Calculated properties

| Compound | Symmetry | Case | Method | Remark | Result |
|---|---|---|---|---|---|
| AlP | F-43m | N on P's site at the intrinsic stacking fault on (111), charge 0 | r2SCAN (VASP) | - | ΔV_rel at a site remote from the fault plane -27.0 Å³ |
| hexagonal silicon carbide (SiC) | P63mc | 4H, (10-11)[-12-10] shear, all other stress components relaxed | RPBE | - | shear component of the Cauchy stress at an imposed shear strain of 1.4% 2.60 GPa; shear component of the Cauchy stress at an imposed shear strain of 3.5% 6.48 GPa; shear component of the Cauchy stress at an imposed shear strain of 7% 12.7 GPa; shear component of the Cauchy stress at an imposed shear strain of 10.5% 18.5 GPa; shear component of the Cauchy stress at an imposed shear strain of 14% 23.7 GPa; shear component of the Cauchy stress at an imposed shear strain of 17.5% 28.2 GPa |
| perovskite BaTiO3 with 3 Ti replaced by Sn in a supercell of 8 formula units | - | single SQS realization, lattice and atoms fully relaxed at zero pressure, Cm, axes apc ≤ bpc ≤ cpc | DFT (LDA) | the same calculation in r2SCAN+rVV10 missed its lab check; the cell is polar, so this may be a frozen ferroelectric's response | ω_soft (E ∥ a) 147 cm-1; soft-mode wavenumber along b 223 cm-1; wavenumber of the soft transverse optical phonon polarised along c 223 cm-1; proportion of the ionic dielectric response along a arising from the soft phonon 0.12; ratio of the soft-mode dielectric strength to the ionic permittivity along b 0.28; soft-mode dielectric strength normalised to the sum over all polar phonons (E ∥ c) 0.28 |
| clean w-ZnO(10-10) | - | reaction Zn* + NbF5(g) → [1 Nb in Zn's place, with 3 F adsorbed]* + ZnF2(g) at a top Zn atom (originally bonded to 3 O), 1.34 nm^2 surface supercell | rev-vdW-DF2//r2SCAN+rVV10 | not checked against measurements | reaction energy of the conversion -0.25 eV |
| adsorbed layer of I atoms on Rh(111) | - | cell cross-section 1.01 nm^2 | rev-vdW-DF2 | - | average formation energy per adsorbed species at 1.0 per square nanometre, relative to I2 in the gas phase -2.28 eV; average formation energy per adsorbed species at 2.0 per square nanometre, relative to I2 in the gas phase -2.26 eV; average formation energy per adsorbed species at 3.0 per square nanometre, relative to I2 in the gas phase -2.24 eV; average formation energy per adsorbed species at 4.0 per square nanometre, relative to I2 in the gas phase -2.23 eV; average formation energy per adsorbed species at 5.0 per square nanometre, relative to I2 in the gas phase -2.11 eV; average formation energy per adsorbed species at 6.0 per square nanometre, relative to I2 in the gas phase -1.96 eV |
| asymmetric 61.9° grain boundary (1 -5 5)/(-7 -1 1) (Σ17) in CsCl-type OsAl | - | - | DFT-PBEsol | not checked against measurements | grain-boundary energy γGB 1.46 J m-2 |
| orthorhombic CoNbSi | Pnma | r²SCAN geometry, b < a < c setting | r2SCAN + SOC + Boltzmann transport with a constant relaxation time | the same calculation in r2SCAN missed its lab check on Hall coefficients for a constant mean free path; the mean Hall coefficient's sign depends on the scattering that is assumed | initial slope dρ_H/dB of the ordinary Hall resistivity for B ∥ a at 295 K (negative if electron-like) -21.1 ×10⁻¹⁰ m³/C; low-field ordinary Hall constant at 295 K for a field applied along the b direction (positive if hole-like) 1.71 ×10⁻¹⁰ m³/C; low-field ordinary Hall coefficient RH at 295 K for B ∥ c -2.09 ×10⁻¹⁰ m³/C; ordinary RH at 295 K (low-field limit, directional average, negative if electron-like) -7.16 ×10⁻¹⁰ m³/C |
| InGaZnO4 (amorphous) | - | O atom (bonded to 1 In, 1 Ga and 2 Zn; 2.66 Å from the defect) at interstitial H (charge -1; as H on metal; nearest metals Zn at 1.7 Å, In at 1.8 Å, Ga at 2.9 Å, Zn at 3.0 Å and In at 3.2 Å) | HSE06 on r2SCAN geometries | such values missed their lab check; a learned potential made the glass; usually not the lowest form at this charge; includes a lasting rearrangement of the glass | ¹⁷O quadrupolar coupling constant C_Q 3.68 MHz |
| amorphous InGaZnO_x (In/Ga/Zn molar ratio 1/1/2) | - | O atom (bonded to 2 In and 2 Zn; 2.86 Å from the defect) at an O vacancy holding two H (charge 0; as two H on metals; the missing O was bonded to 1 In and 3 Zn; nearest metals Zn at 1.8 Å, In at 2.1 Å, Zn at 2.1 Å, Zn at 2.6 Å and Zn at 3.5 Å) | HSE06 on r2SCAN geometries | such values missed their lab check; a learned potential made the glass | ¹⁷O quadrupolar coupling constant C_Q -3.18 MHz |
| gas-phase reaction Ge(dmamp)2 + NH3 → Ge(NH2)(dmamp) + Hdmamp | - | dmamp: 1-dimethylamino-2-methyl-2-propoxo | r2SCAN-D4//PBE0-D3(BJ) | not checked against measurements | reaction enthalpy at 298 K 65.2 kJ/mol |
| hcp Ru(10-12) with a flat, clean surface | - | cut with its top layer 0.53 Å above the next, primitive surface cell | PBEsol + Boltzmann transport | the same calculation in r2SCAN missed its lab check | diffusivity of surface scattering, 1 - p (0 if perfectly specular) 0.764; Δρ·d per surface, thick-film limit, averaged over current directions 7.63 μΩ cm nm; (ρ_film − ρ0)·t/2 for a thick film with two identical surfaces, j ∥ [1-210] 3.86 μΩ cm nm; (ρ_film − ρ0)·t/2 for a thick film with two identical surfaces, j ∥ [10-1-1] 11.39 μΩ cm nm; diffuse scattering fraction 1 - p before relaxation (0 for specular scattering) 0.711; resistivity increase due to surface scattering times film thickness, per surface, for thick films with specularity set to zero 9.98 μΩ cm nm |
| gas-phase dissociative ionization e⁻ + MoCpCl(CO) → MoCpCl + CO⁺ + 2 e⁻ | - | - | PBE0-D3(BJ)//ωB97X-D3(BJ) | not checked against measurements | 0 K thermochemical limit for the reaction 15.54 eV |
| Ga0.75Sc0.25N in the NaCl (B1) structure containing 8.33% gadolinium on the metal sites | - | zero external stress, random alloy modelled by one Ga32Sc12Gd4N48 SQS | r2SCAN+rVV10 | this method missed its lab check | energy above the wurtzite phase 413.2 meV per formula unit |
| unmodified HfO2(-111) in the monoclinic phase | - | ordered monolayer of the phosphonic acid C10H6F17O3P (R-PO(OH)2 → RPO3H* + H*, R = 1H,1H,2H,2H-perfluorodecyl, H* on a surface anion), molecular coverage 2.29 nm⁻², 1 per periodic cell | optB88-vdW on rev-vdW-DF2 geometries | this kind of calculation missed its lab check; such changes were mostly too negative; protons moved, so the layer isn't quite the equation's product | coating-induced vacuum level shift without band bending -0.01 eV |
| amorphous InGaZnO_x (In/Ga/Zn molar ratio 4/2/3) | - | O atom (bonded to 3 In and 1 Zn; 3.03 Å from the defect) at interstitial H (charge -1; as a hydroxyl; nearest metals In at 2.3 Å, Zn at 2.5 Å, In at 2.6 Å, Zn at 2.8 Å and In at 2.9 Å) | HSE06 on r2SCAN geometries | such values missed their lab check; a learned potential made the glass; metals trap two of the electrons, and in HSE06 such forms are almost never as stable as charge +1; includes a lasting rearrangement of the glass | ¹⁷O quadrupolar coupling constant C_Q -3.47 MHz |
| tetragonal hafnium silicate (HfSiO4) | I41/amd | interstitial hydrogen atom, μ_tot(q = +1) = 0 μB, μ_tot(q = 0) = 1 μB | DD-r2SCAN | one charge is never the lowest (negative U) | ΔQ in the one-dimensional configuration coordinate diagram (+1/0) 3.57 amu^½ Å; maximum displacement of any atom between the q = +1 and q = 0 geometries 0.73 Å |